First-principles data

| Crystal | Space group | System | Method | Remark | Result |
|---|---|---|---|---|---|
| trigonal ordered TaMoSe2.5Te1.5 | P3m1 | - | LDA | - | largest spin moment on one atom 0.001 μB |
| cubic Al2CFeHf3 | Fd-3m | - | PBE | - | largest spin moment on one atom 0.330 μB |
| CrSbO2F2 | C2/c | - | PBE+U | - | largest spin moment on one atom 2.900 μB |
| orthorhombic NbO4V | Cmmm | - | LDA | doubtful: differences from other cells or methods may come from unequal k-meshes, smearings or other settings | largest spin moment on one atom 1.081 μB |
| trigonal In2O7Tl2V2 | P-3m1 | - | r²SCAN | - | largest spin moment on one atom 0.000 μB |
| orthorhombic CrF7Li2Zn | Ima2 | - | r²SCAN | - | largest spin moment on one atom 2.870 μB |
| TiVO4 | - | sheet, +1.6% biaxial strain in its plane | LDA+U | doubtful: the cells may be in different spin or electronic states, so their differences needn't come from the stated change | largest spin moment on one atom 1.097 μB |
| HfZr2CrF12 | R-3m | +3.6% biaxial strain in the (0001) plane | PBEsol | - | largest spin moment on one atom 3.993 μB; energy relative to the unstrained cell 7.509 meV/atom; mean in-plane stress, positive in tension 1.196 GPa |
| trirutile cobalt tantalate | - | +1.5% uniaxial strain along [100], other dimensions held | RPBE | - | largest spin moment on one atom 2.599 μB |
| Cr5Fe3O14 | P31m | - | r²SCAN | - | largest spin moment on one atom 3.670 μB |
| monoclinic Fe4Ge5Ni2 | C2/m | - | PBE | - | largest spin moment on one atom 2.070 μB |
| rhombohedral barium manganate(V) | R-3m | +1.5% uniaxial strain along [0001] | PBEsol | - | largest spin moment on one atom 1.575 μB; energy relative to the unstrained cell 1.121 meV/atom; uniaxial stress, positive in tension 1.688 GPa |